Calculations on the reaction [C2H3O2]* + Hf(NO3)4 → NO3* + [C2H3O2]Hf(NO3)3* at a full inhibitor layer of acetic acid (bound by AcOH + OH* → C2H3O2* + H2O; 6.7 per nm²), less one molecule per cell, on OH-terminated amorphous HfO2 (6.7 OH nm⁻²) (1.19 nm² supercell) with optB88-vdW//r2SCAN+rVV10 (remark: not checked against measurements; one patch of a glass that a learned potential made) yield a ΔE_rxn (separated reactants → adsorbed products) of -0.68 eV.